compound, symmetry, system, theory, remark, result
beta-carborundum, -, magnesium incorporated on the silicon sublattice (Mg_Si), DD-RSH-CAM, further charges may be stable, "ZPL energy for electron capture by the 0 charge state 1.38 eV; reorganization energy for electron capture by the q = 0 defect 0.35 eV; average vibrational quantum for electron capture by a centre of charge 0 61 meV; HR factor S, lower limit (e⁻ capture, charge state 0) 5.8; classical CC-diagram barrier to nonradiative electron trapping by a defect of charge 0 0.76 eV; luminescence peak if a centre of charge 0 captures an electron radiatively 1.03 eV"
Mg2P2Se6, R-3, Br on Se's site, r²SCAN+rVV10 with HSE06 band edges, -, "no-phonon line energy for hole trapping by the defect in charge state -1 1.59 eV; dFC (hole capture, initial charge state -1) 0.50 eV; mean phonon energy of the q → q + 1 hole-capture transition with q = -1 22 meV; lower limit on the Huang–Rhys factor for hole capture by a center of charge -1 22.9; classical barrier for nonradiative hole capture in charge state -1 0.59 eV; emission maximum assuming radiative hole capture by a center of charge -1 1.09 eV"
calcium-ferrite-type CaCo₂O₄, -, "missing oxygen atom (v_O), site 4c at 0.08 0.25 0.57", r²SCAN with HSE06 band edges, -, "ZPL energy for electron capture by the +1 charge state 1.78 eV; reorganization energy for electron capture by the q = +1 defect 0.25 eV; average vibrational quantum for electron capture by a centre of charge +1 48 meV; HR factor S, lower limit (e⁻ capture, charge state +1) 5.3; classical CC-diagram barrier to nonradiative electron trapping by a defect of charge +1 2.30 eV; luminescence peak if a centre of charge +1 captures an electron radiatively 1.53 eV"
BaPtCl₆ (barium chloroplatinate), #15, "oxygen incorporated on the chlorine sublattice (O_Cl), site 8f at 0.2 0.49 0.5", r²SCAN+rVV10 with HSE06 band edges, -, "no-phonon line energy for hole trapping by the defect in charge state -1 2.15 eV; dFC (hole capture, initial charge state -1) 0.71 eV; mean phonon energy of the q → q + 1 hole-capture transition with q = -1 31 meV; lower limit on the Huang–Rhys factor for hole capture by a center of charge -1 22.8; classical barrier for nonradiative hole capture in charge state -1 0.72 eV; emission maximum assuming radiative hole capture by a center of charge -1 1.44 eV"
IrSbAs, #14, missing antimony atom (v_Sb), r²SCAN with HSE06 band edges, further charges may be stable, "ZPL energy for electron capture by the 0 charge state 0.64 eV; reorganization energy for electron capture by the q = 0 defect 0.14 eV; average vibrational quantum for electron capture by a centre of charge 0 18 meV; HR factor S, lower limit (e⁻ capture, charge state 0) 8.1; classical CC-diagram barrier to nonradiative electron trapping by a defect of charge 0 0.43 eV; luminescence peak if a centre of charge 0 captures an electron radiatively 0.50 eV"
YCuW₂O₈, #2, magnesium incorporated on the yttrium sublattice (Mg_Y), r²SCAN with HSE06 band edges, further charges may be stable, ZPL energy for electron capture by the 0 charge state 1.91 eV; reorganization energy for electron capture by the q = 0 defect 0.34 eV; average vibrational quantum for electron capture by a centre of charge 0 71 meV; classical CC-diagram barrier to nonradiative electron trapping by a defect of charge 0 1.80 eV; luminescence peak if a centre of charge 0 captures an electron radiatively 1.57 eV; PL band width W(300 K) for electron capture by the 0 state 0.39 eV
alpha-quartz-type GaAsO4, P3121, Ga on As's site, r²SCAN with HSE06 band edges, -, "no-phonon line energy for hole trapping by the defect in charge state -2 3.25 eV; dFC (hole capture, initial charge state -2) 0.82 eV; mean phonon energy of the q → q + 1 hole-capture transition with q = -2 44 meV; lower limit on the Huang–Rhys factor for hole capture by a center of charge -2 18.8; classical barrier for nonradiative hole capture in charge state -2 1.80 eV; emission maximum assuming radiative hole capture by a center of charge -2 2.43 eV"
Li2B6O9F2, Cc, "F vacancy, site 4a at 0.27 0.36 0.15", r²SCAN with HSE06 band edges, further charges may be stable, "no-phonon line energy for hole trapping by the defect in charge state 0 5.89 eV; dFC (hole capture, initial charge state 0) 3.02 eV; mean phonon energy of the q → q + 1 hole-capture transition with q = 0 93 meV; classical barrier for nonradiative hole capture in charge state 0 0.68 eV; emission maximum assuming radiative hole capture by a center of charge 0 2.86 eV; emission FWHM at 300 K for hole capture in charge state 0 1.28 eV"